## BaRhPtIn2 (P4/nmm)
r2SCAN results
volume per atom: 24.0 Å^3/atom

## Mg<sub>4</sub>IrPtIn<sub>2</sub> (P-6m2, no. 187), (11-20) surface plane, 4.6 Å slab
HSE06 results
remark: doubtful: it includes the strain energy of another functional's geometry
surface energy σ: 0.90 J/m^2

## UWC2 (Pnma)
LDA (VWN) results
electronic DOS in a window of about ±0.4 eV centered on the Fermi energy: 0.986 states/eV per atom

## SnIr<sub>2</sub>O<sub>6</sub> (C2/m, no. 12)
TASK results
electronic DOS in a window of about ±0.4 eV centered on the Fermi energy: 0.534 states/eV per atom